formula & system & method & remark & core-level C 1s binding-energy shift (relative to C bonded to 3 H and S in gaseous MeSH) [eV] \\
\hline
bare monoclinic HfO2(-111) & C atom (bonded to 3 H and S) of intact adsorbed MeSH, coverage 0.76 per nm² & PBEsol ΔSCF on r²SCAN+rVV10 geometries & not checked against measurements; at best metastable, as a reacted form is lower & -0.73 \\